Calculated properties

formula  symmetry  case  method  remark  result
CsCo3S4 (cesium cobalt sulfide)  P6/mmm, no. 191  (0001) surface, slab: large  r2SCAN  -  adsorption energy of OH by r2SCAN 0.56 eV; adsorption energy of OOH by r2SCAN 4.12 eV; adsorption energy of OH less that of OOH by r2SCAN -3.56 eV
(130)-oriented Ti2AsH surface  Cmcm, no. 63  -  r2SCAN  -  adsorption energy of OH by r2SCAN -1.85 eV; adsorption energy of Cl by r2SCAN -2.24 eV; adsorption energy of Cl less that of OH by r2SCAN -0.38 eV
CsPdRh2Te6 (cesium palladium rhodium telluride)  P-31m, no. 162  (0001) surface, slab: large  r2SCAN  -  adsorption energy of OH by r2SCAN 0.46 eV; adsorption energy of OOH by r2SCAN 3.63 eV; adsorption energy of OH less that of OOH by r2SCAN -3.17 eV
(101)-oriented intermetallic CuBe3 surface  P-4m2, no. 115  -  r2SCAN  -  adsorption energy of OH by r2SCAN -2.12 eV; adsorption energy of Cl by r2SCAN -1.82 eV; adsorption energy of Cl less that of OH by r2SCAN 0.30 eV
ErNb4Se8 (erbium niobium selenide)  P63/mmc, no. 194  (0001) surface, slab: large  r2SCAN  -  adsorption energy of OH by r2SCAN -2.39 eV
Ti3S4  P63/m  slab: large  r2SCAN  −1.63 eV on another face  adsorption energy of OH by r2SCAN -1.90 eV
PdRhTe2 (palladium rhodium telluride)  P-3m1, no. 164  (10-11) surface, slab: large  r2SCAN  -  adsorption energy of OH by r2SCAN 0.91 eV; adsorption energy of OOH by r2SCAN 4.33 eV; adsorption energy of OH less that of OOH by r2SCAN -3.41 eV
TiBeSi (titanium beryllium silicide)  Pnma, no. 62  -  r2SCAN  −2.29 eV on another face  adsorption energy of OH by r2SCAN -1.57 eV